First-principles data

Ti2FeIr [#225], nickel-for-iron substitution (Ni_Fe), 1 in 8; r²SCAN (remark: doubtful: it includes the strain energy of another functional's geometry); substitution energy: -0.02 eV
zinc-blende GaN [F-43m], Cd substituting for Ga, 1 in 16; WC (remark: doubtful: it includes the strain energy of another functional's geometry); substitution energy: 3.67 eV
Cu2SnCl6 [#146], oxygen-for-chlorine substitution (O_Cl) (site 2 of 2), 1 in 24; HSE06+D3(BJ); substitution energy: 1.03 eV
perovskite YGaO3 [Pnma], Hf substituting for Y, 1 in 8; HSE06 (remark: doubtful: it includes the strain energy of another functional's geometry); substitution energy: 3.20 eV
SnZnS2, In substituting for Zn in a sheet, 1 in 8; r²SCAN; substitution energy: 1.02 eV
Ba2TaRuO6 [#65], chlorine-for-oxygen substitution (Cl_O) (next to 2 Ru), 1 in 18; LDA (remark: doubtful: it includes the strain energy of another functional's geometry); substitution energy: 2.63 eV
D03 Fe3Al, gold-for-iron substitution (Au_Fe) (next to 8 Fe), 1 in 24; r²SCAN; substitution energy: 1.03 eV
TaB2 [#164], lutetium-for-tantalum substitution (Lu_Ta), 1 in 18; PBEsol (remark: doubtful); substitution energy: -1.10 eV